{"compound": "orthorhombic strontium tantalum oxide Sr2Ta2O7", "space_group": "Cmcm, no. 63", "method": "HSE06 hybrid DFT", "calculated minimum direct energy gap [eV]": 4.46, "calculated energy gap including spin-orbit interaction [eV]": 4.43, "observed": "band gap 4.6 eV (powder)"}
{"compound": "inverse spinel CuFe2O4", "space_group": "Imma, no. 74", "method": "r2SCAN meta-GGA", "maximum magnetic moment on an individual atom [μB]": 3.79, "magnetic polarization J [T]": 0.16, "lowest energy among non-FM spin configurations, referenced to FM [meV per magnetic atom]": -212.8, "observed": "CuFe2O4 (tetragonal spinel, I41/amd): saturation magnetisation 0.17 T"}
{"compound": "CoPt5P", "space_group": "P4/mmm", "method": "r2SCAN meta-GGA", "net magnetic moment μ [Bohr magnetons per atom]": 0.00}
{"compound": "triclinic yttrium iron oxide YFe2O5", "space_group": "P-1, no. 2", "method": "r2SCAN+U", "remark": "the magnetic order is undecided", "net magnetic moment μ [Bohr magnetons per atom]": 0.00}
{"compound": "Ca3MgCdO5", "space_group": "P1", "method": "derived from a search for surface states (r2SCAN)", "remark": "may differ on a face or cut of like energy", "fraction of the bulk semilocal band gap retained at the surface [%]": 84}
{"compound": "orthorhombic sodium zirconium nitride NaZr2N3", "space_group": "Immm, no. 71", "method": "r2SCAN meta-GGA", "shallow-donor binding energy in the hydrogenic effective-mass approximation [meV]": 1.0, "hydrogenic donor radius [Å]": 86.0, "static permittivity ε_s in the screened Coulomb potential of a point charge": 81.5}
{"compound": "orthorhombic intermetallic Mo2RePt3", "space_group": "Pmma, no. 51", "method": "DFT (PBEsol)", "net magnetic moment μ [Bohr magnetons per atom]": 0.00}
{"compound": "triclinic mercury indium tin sulfide HgIn32Sn8S31", "space_group": "P1, no. 1", "method": "r2SCAN meta-GGA", "E_f [eV/atom]": -0.62}